DFT results

## Ag2BaSb2 [I4/mmm]
r2SCAN meta-GGA results
D(E) averaged from about 0.4 eV below to about 0.4 eV above E_F: 0.336 states/eV per atom